Simulation summary

Calculations on He interstitial migration in zirconium disilicide in Cmcm (at the highest saddle for diffusion within the (010) plane, He next to 1 Zr and 2 Si, host Si displaced off the lattice sites) with DFT-r2SCAN yield a vibrational quantum of He for the lower of two modes orthogonal to the reaction coordinate (rigid host) of 57 meV and a higher vibrational energy ħω of He perpendicular to the migration path (host atoms fixed) of 88 meV.
Calculations on He in an interstitial position (He_i) in TiAlN2 in I4_1/amd (another low site, He next to 1 Al and 2 N, 0.95 Å from the nearest ideal Al site) with DFT-r2SCAN yield a He vibrational energy ħω (lowest of three modes, frozen host lattice) of 61 meV, a second-lowest of the three local vibrational mode energies of He (host atoms fixed) of 114 meV and a vibrational quantum hν of He in a rigid host (stiffest of three modes) of 146 meV.